DFT results

compound	space group	theory	remark	result
InScSr$_{2}$Te$_{5}$	Cmc2$_{1}$	r²SCAN+rVV10	-	shortest In–Te distance 2.71 Å; shortest Sc–Te distance 2.86 Å; shortest Sr–Te distance 3.34 Å
Al$_{12}$Cu$_{7}$Y$_{2}$	P$\bar{3}$	r2SCAN meta-GGA	-	color coordinate L* 85; CIE 1976 a* coordinate 0.00; CIELAB b* 1; C* value in CIELAB color space 1
Fe$_{4}$HfSb	F$\bar{4}$3m	r2SCAN meta-GGA	-	density of states at the Fermi level 0.21 per eV per atom
B$_{2}$La$_{3}$Pt$_{13}$	P6/mmm	r2SCAN meta-GGA	-	density of states at the Fermi level 0.73 per eV per atom
LiCoP2O7	P1	HSE06 hybrid DFT	-	size of the largest magnetic moment inside any cobalt atomic sphere 3.17 μ_B; size of the largest magnetic moment inside any oxygen atomic sphere 0.12 μ_B
Ca$_{5}$In$_{2}$Si$_{2}$	Cmce	r2SCAN meta-GGA	-	avg. Bader charge (Ca) 1.32 e; avg. Bader charge (In) -1.43 e; avg. Bader charge (Si) -1.86 e
C$_{5}$IMnO$_{5}$	Cmcm	r²SCAN+U+rVV10	-	energy above the convex hull 478 meV per atom; crystal density 2.61 g/cm³; ΔH$_{f}$ (incl. SOC) -0.644 eV per atom
B$_{2}$CrV$_{2}$	P4/mbm	r2SCAN meta-GGA	-	V-3d N(E$_{F}$) per eV per V atom 0.38; Cr-3d N(E$_{F}$) per eV per Cr atom 0.45; B-2p N(E$_{F}$) per eV per B atom 0.057
PtSi$_{2}$Y$_{3}$Zn$_{3}$	P$\bar{6}$2m	r2SCAN meta-GGA	-	per-atom electron population of the occupied Si(3p) states 3.5; Si 3p-band center vs. E$_{F}$ (occupied states) -2.47 eV
Cl$_{4}$NpO$_{2}$Tl$_{2}$	C2/m	r²SCAN+U	-	spontaneous magnetization 0.050 T
C$_{8}$H$_{18}$Cl$_{4}$Si$_{2}$	P$\bar{1}$	r²SCAN+rVV10	-	energy above the convex hull 49 meV per atom; cohesive energy 4.10 eV per atom; crystal density 1.44 g/cm³
TiCr5Ga2	P-4m2	r2SCAN meta-GGA	metallic, and in good metals electrons carry most of the heat	Pugh ratio (K/G) 1.28; longitudinal elastic wave velocity (v$_{l}$) 5.51 km/s; v$_{t}$ 3.41 km/s; Debye velocity 3.76 km/s; θ$_{D}$ 460 K; glass limit of κ$_{lat}$ 1.2 W/m-K
AlGaMn$_{2}$Rh$_{4}$	P4/mmm	r2SCAN meta-GGA	-	ρλ product along the least favorable axis 14.6 ×10⁻¹⁶ Ω m²
Ba2CuTaO6	Fm-3m	r2SCAN meta-GGA	-	quadrupole asymmetry parameter for tantalum 0.00; magnitude of e²qQ/h at the Ta site 4.00 MHz; highest-frequency Ta NQR line 0.857 MHz; V$_{zz}$ at the O nucleus 7.84 ×10²¹ V/m²; quadrupole asymmetry parameter for oxygen 0.00; magnitude of e²qQ/h at the O site 4.86 MHz
Au$_{2}$SbSn	P4/mmm	r2SCAN meta-GGA	-	per-atom electron population of the occupied Sb(5s) states 1.8; Sb 5s-band center vs. E$_{F}$ (occupied states) -9.25 eV; per-atom electron population of the occupied Sb(5p) states 3.4; Sb 5p-band center vs. E$_{F}$ (occupied states) -3.45 eV
Ag$_{2}$AsBS$_{4}$	Pmn2$_{1}$	r2SCAN meta-GGA	-	V$_{zz}$ at the As nucleus -13.9 ×10²¹ V/m²; quadrupole asymmetry parameter for arsenic 0.19; magnitude of e²qQ/h at the As site 105 MHz; highest-frequency As NQR line 52.8 MHz